## tetragonal MnGaGe (P4/nmm)
LDA results
electronic density of states near the Fermi level (within about 0.4 eV): 0.566 states/eV per atom
degree of spin polarisation around EF: 4.16 %
maximum spin magnetic moment on a single atom: 2.664 μB
expt.: ordered moment 1.66 μB (Cu2Sb type, for Mn, M(I) site)

## orthorhombic ZrAuInSn (Pmmm), neutral Zr vacancy, 32-atom supercell, referenced to the pure elements
r²SCAN results
defect formation enthalpy ΔHf: 1.17 eV